Formula & Case & Method & Remark & Result & experiment \\
\hline
Si (001) with a Nb5Si3 overlayer, with Be segregation & - & r2SCAN with HSE06 band edges & this method failed its lab check & Schottky barrier height for electrons 0.41 eV; Schottky barrier height for holes 0.71 eV & - \\
ZrN (100) on a FeF2 (001) substrate & - & r2SCAN+rVV10 with HSE06 band edges & this method failed a lab check: a barrier's change between two metals on one substrate & Schottky barrier height for electrons 1.95 eV; Schottky barrier height for holes 1.76 eV & - \\
Si (001) with a Ni3Si overlayer, with P segregation & - & r2SCAN with HSE06 band edges & this method failed its lab check & Schottky barrier height for electrons 0.45 eV; Schottky barrier height for holes 0.67 eV & - \\
Al3Sc(111) on AlF3(11−20) (rhombohedral trifluoride structure) & - & r2SCAN+rVV10 with HSE06 band edges & - & Schottky barrier height for electrons 1.83 eV & - \\
Si (001) with a Sc5Si3 overlayer, with Zr segregation & - & r2SCAN with HSE06 band edges & this method failed its lab check & Schottky barrier height for electrons 0.16 eV; Schottky barrier height for holes 0.96 eV & - \\
Sc5Pb3 on α-Ga2O3(0001) & - & r2SCAN with HSE06 band edges & this method failed its lab check & Schottky barrier height for electrons -0.51 eV; Schottky barrier height for holes 5.13 eV & - \\
6H-SiC (000-1) with a Gd3Si5 overlayer & - & r2SCAN with HSE06 band edges & this method failed its lab check; 4f levels left out & Schottky barrier height for electrons 2.12 eV; Schottky barrier height for holes 0.79 eV & - \\
Al on Ge(001) & - & r2SCAN with HSE06 band edges & - & Schottky barrier height for electrons 0.61 eV; Schottky barrier height for holes 0.04 eV & Al on Ge: Schottky barrier for electrons 0.48 eV (300 K, n-type, vacuum-cleaved surface, capacitance-voltage), Schottky barrier for holes 0.18 eV (interface Fermi level relative to valence band maximum) \\
Pt (110) on a Sc2Te3 (001) substrate & - & r2SCAN+rVV10 with HSE06 band edges & this method failed a lab check: a barrier's change between two metals on one substrate & Schottky barrier height for electrons 0.29 eV; Schottky barrier height for holes 0.04 eV & - \\
film of Rh (111) on Li2O (110) (antifluorite structure) & - & r2SCAN+rVV10 with HSE06 band edges & - & Schottky barrier height for electrons 3.81 eV & - \\
SiGe (110) with a VN overlayer & - & r2SCAN with HSE06 band edges & this method failed its lab check & Schottky barrier height for electrons 0.96 eV; Schottky barrier height for holes 0.08 eV & - \\
interstitial fluorine impurity at the interface between Mo(110) and 4H-SiC(0001) & areal density 1.22 × 10¹⁴ cm⁻² & DFT (r2SCAN) & another sort of site lies lower; the cell has a built-in field; a lone dopant may differ; an idealized interface; this method failed its lab check on Si and Ge & electron SBH 1.54 eV; hole barrier height 1.06 eV & - \\
Li (100) on a MgF2 (100) substrate & - & r2SCAN+rVV10 with HSE06 band edges & this method failed a lab check: a barrier's change between two metals on one substrate & Schottky barrier height for electrons 1.26 eV; Schottky barrier height for holes 8.37 eV & - \\
CdTe (001) with a Ti3Pt5 overlayer & - & r2SCAN with HSE06 band edges & this method failed its lab check & Schottky barrier height for electrons 0.65 eV; Schottky barrier height for holes 0.60 eV & - \\
Hf3Si2 on Si(001), with segregated Pt & - & r2SCAN with HSE06 band edges & this method failed its lab check & Schottky barrier height for electrons 0.48 eV; Schottky barrier height for holes 0.64 eV & - \\
film of Mo (110) on ZrO2 (210) (polar orthorhombic hafnia structure) & - & r2SCAN+rVV10 with HSE06 band edges & - & Schottky barrier height for electrons 1.80 eV & - \\
TaB2 on GaSb(110) & - & r2SCAN with HSE06 band edges & this method failed a lab check: a barrier's change between two contacts on one III–V crystal; this method failed a lab check: a barrier's change between two nitrides or other such compounds on Si or Ge & Schottky barrier height for electrons 0.20 eV; Schottky barrier height for holes 0.34 eV & - \\
amorphous Sc1O1.29N0.14 on GaN & - & r2SCAN with hybrid band edges & a learned potential made the glass; this method failed a lab check: barrier for electrons & CBO (barrier for electrons) 1.658 eV & - \\
AlN (0001) with a Mg3La overlayer & - & r2SCAN with HSE06 band edges & this method failed its lab check & Schottky barrier height for electrons 2.50 eV; Schottky barrier height for holes 3.11 eV & - \\
α-Ga2O3 (11-20) with a Ti overlayer & - & r2SCAN with HSE06 band edges & this method failed its lab check & Schottky barrier height for electrons 0.40 eV; Schottky barrier height for holes 4.22 eV & - \\
NbB2 (10-11) on a ZnGeO3 (0001) substrate & - & r2SCAN+rVV10 with HSE06 band edges & this method failed a lab check: a barrier's change between two metals on one substrate & Schottky barrier height for electrons 1.12 eV; Schottky barrier height for holes 3.34 eV & - \\
TaSn2 on diamond(001) & - & r2SCAN with HSE06 band edges & this method failed its lab check & Schottky barrier height for electrons 4.12 eV; Schottky barrier height for holes 1.18 eV & - \\
Ta2Si on Si(111), with segregated Pt & - & r2SCAN with HSE06 band edges & this method failed its lab check & Schottky barrier height for electrons 0.64 eV; Schottky barrier height for holes 0.48 eV & - \\
GaN with an a-Y0.8Ga0.2O1.5 overlayer & - & r2SCAN with hybrid band edges & a learned potential made the glass; this method failed a lab check: barrier for electrons & CBO (barrier for electrons) 1.218 eV & - \\
Si (111) with a Cr3Si overlayer, with As segregation & - & r2SCAN with HSE06 band edges & this method failed its lab check & Schottky barrier height for electrons 0.67 eV; Schottky barrier height for holes 0.45 eV & - \\
film of Fe (110) on Pb-ended PbTiO3 (100) (tetragonal perovskite structure) & - & r2SCAN+rVV10 with HSE06 band edges & - & Schottky barrier height for electrons 0.83 eV & - \\
3C-SiC (001) with a Ta overlayer & - & r2SCAN with HSE06 band edges & this method failed its lab check & Schottky barrier height for electrons 0.02 eV; Schottky barrier height for holes 2.20 eV & Ta on SiC (4H): Schottky barrier for electrons 1.1 eV ((0001) face, I-V) \\
N-terminated diamond (111) with a ScIr overlayer & - & r2SCAN with HSE06 band edges & this method failed its lab check & Schottky barrier height for electrons 1.50 eV; Schottky barrier height for holes 3.79 eV & - \\
MnIr (101) on a NbBO4 (110) substrate & - & r2SCAN+rVV10 with HSE06 band edges & this method failed a lab check: a barrier's change between two metals on one substrate & Schottky barrier height for electrons 0.63 eV; Schottky barrier height for holes 3.68 eV & - \\
F-terminated diamond (001) with a La3In overlayer & - & r2SCAN with HSE06 band edges & this method failed its lab check & Schottky barrier height for electrons 0.39 eV; Schottky barrier height for holes 4.91 eV & - \\
GaN with an a-Lu0.6Ta0.4O1.16N0.5 overlayer & - & r2SCAN with hybrid band edges & a learned potential made the glass; this method failed a lab check: barrier for electrons & CBO (barrier for electrons) 0.881 eV & - \\
P4/mbm V3B2(110) on F-43m BN(110) & - & r2SCAN+rVV10 with HSE06 band edges & this method failed a lab check: a barrier's change between two metals on one substrate & Schottky barrier height for electrons 3.01 eV; Schottky barrier height for holes 2.79 eV & - \\